* c-Si, silicon interstitial, charge +1, spin 1/2, about C3v symmetry, nucleus: Si with 5 Si at 2.35 to 2.52 Å, 2.52 Å from the atom with the most spin, mean of 3 alike: DD-PBE0 on HSE06 geometries (remark: this charge is never the stable one) N↑ − N↓ in the atom's Voronoi cell 0.032 electrons